First-principles data

1. tetragonal TiCuAu2Te4 [I-42m]: PBEsol D(E) averaged from about 0.2 eV below to about 0.2 eV above E_F 0.702 states/eV per atom, stiffness matrix element C11 65.19 GPa, stiffness matrix element C12 66.83 GPa, stiffness matrix element C13 57.99 GPa, stiffness matrix element C33 66.40 GPa, stiffness matrix element C44 -3.80 GPa
2. orthorhombic Co2SrO3 [Cmmm], under +3.38% shear between [001] and [010]: r2SCAN D(E) averaged from about 0.2 eV below to about 0.2 eV above E_F 0.410 states/eV per atom, spin polarisation near the Fermi level -47.65 %, strain energy per atom 0.860 meV atom⁻¹, shear stress τ 0.625 GPa
3. ZnRhSi2 [P4/nmm], +4.5% uniaxial strain along [010], other dimensions held: r2SCAN D(E) averaged from about 0.2 eV below to about 0.2 eV above E_F 0.299 states/eV per atom, strain energy per atom 16.32 meV atom⁻¹, uniaxial stress (tension positive) 7.625 GPa
4. trigonal Ag3Pt6Ru [P3m1]: HSE12 D(E) averaged from about 0.2 eV below to about 0.2 eV above E_F 0.551 states/eV per atom